HSE06 (partly with r2SCAN force constants) + T-matrix and Boltzmann transport predicts that Se substituting for N in β-Si3N4 (N site at Wyckoff 2c (3-fold axis), q = +1, without phonon–carrier scattering, orientational average) (remark: the same calculation in r2SCAN missed its lab check on dopants that give free carriers; the defect's scattering is probably a little low; this method makes the pure crystal's conductivity far too high) has a kL (300 K, defect conc. 1e17 cm⁻³) of 204 W/(m K), a kL (300 K, defect conc. 1e18 cm⁻³) of 197 W/(m K), a phonon contribution to the thermal conductivity at 300 K with 1 × 10¹⁹ defects per cm³ of 163 W/(m K), a phononic thermal conductivity at 300 K with 1 × 10²⁰ defects per cubic centimeter of 86.1 W/(m K) and a lattice thermal conductivity (LTC) with 1 × 10^21 defects/cm^3 at T = 300 K of 30.4 W/(m K).

HSE06 hybrid DFT predicts that a complex of a vacant O site and a vacant O site in InGaZnO4 in P2/m, #10 (cation-ordered supercell, global-minimum configuration found per charge state) (remark: not checked against measurements) has a minimum principal component of the elastic dipole tensor for q = 0 (positive = expansive) of -16.3 eV, an intermediate eigenvalue of the elastic dipole tensor in charge state 0 (positive for lattice expansion) of -15.1 eV and a largest principal value of the elastic dipole tensor in charge state 0 (positive for lattice expansion) of -7.3 eV.

r2SCAN meta-GGA predicts that a-InGaZnO (In:Ga:Zn = 5:1:6) with one O atom replaced by Cl (in place of an O atom that had three In nearest neighbors at 2.14, 2.20 and 2.21 Å) (remark: a learned potential made the glass; not checked against measurements; one site in one model) has a reaction energy for filling the oxygen vacancy with ½Cl2 (charge state 0 → +1, Fermi level at the CBM, negative if favorable) of -2.35 eV and a reaction energy for filling the oxygen vacancy with ½Cl2 (charge state +2 → +1, Fermi level at the CBM, negative if favorable) of -1.59 eV.

PBE0-D3(BJ)//ωB97X-D3(BJ) predicts that the gas-phase dissociative electron attachment e⁻ + AlBr3(SMe2) → AlBr3⁻ + Me2S (remark: not checked against measurements) has a 0 K thermochemical threshold energy of -0.29 eV.

HSE06+D3(BJ)//r2SCAN+rVV10 predicts that a single Ru adatom on α-cristobalite SiO2(101) with 4.9 NH2 per nm² (unreacted with the surface) (remark: the same calculation in r2SCAN+rVV10 missed its lab check; may include a change of the surface itself; an atom lies within the surface; the program warned about an electronic state; the surface is metastable, as it has a lower form) has a binding energy relative to the free atom (positive = bound) of 1.55 eV.

RPBE//r2SCAN+rVV10 gives the reaction HfBr2* + F* + SiBr4(g) → HfBr3* + SiFBr3(g) at a top Hf atom (originally bonded to 5 F and 1 O) on amorphous HfO2 with 6.7×10¹⁴ F atoms/cm² (1.19 nm^2 surface supercell) (remark: not checked against measurements; a state may be metastable; one patch of a glass that a learned potential made; the surface is metastable, as it has a lower form) a reaction energy for uptake of the ligand of -0.05 eV.

harmonic transition-state theory on rev-vdW-DF2 predicts that the reaction MoO2(CH3)Cl* + H* → MoO2Cl* + CH4* on Mo(321) (remark: this method missed its lab check on barriers; the saddle is only one stage's, and another may be higher; DFT didn't follow the whole path) has a log10 of the forward rate constant in site⁻¹ s⁻¹ at 200 °C and unit coverages of -0.3, a log10 of the forward rate constant in site⁻¹ s⁻¹ at 300 °C and unit coverages of 2.0, a log10 of the forward rate constant in site⁻¹ s⁻¹ at 400 °C and unit coverages of 3.7 and a base-10 logarithm of the per-site reverse rate constant in s⁻¹ at 300 °C and unit coverages of 3.9.

HSE06 on r2SCAN geometries gives a Zn atom (neighbours O at 1.93, 1.93 and 2.08 Å; nearest metal Ga at 2.81 Å; 2.14 Å from the defect) at an O vacancy holding one H (charge 0; as H on metal; the missing O was bonded to 2 Ga and 1 Zn; nearest metals Ga at 1.6 Å, Zn at 2.1 Å, Ga at 2.3 Å, Ga at 3.1 Å and Zn at 3.1 Å) in amorphous In-Ga-Zn oxide (In:Ga:Zn = 1:2:1) (remark: not checked against measurements; a learned potential made the glass; the isotropic part lacks core polarization; this form is never the stable one in HSE06) an isotropic ⁶⁷Zn hyperfine coupling constant of 226 MHz, a smallest-magnitude principal value of the ⁶⁷Zn hyperfine tensor of 214 MHz, a zinc-67 principal hyperfine parameter A of intermediate magnitude of 217 MHz and a principal ⁶⁷Zn HFCC (largest in magnitude) of 245 MHz.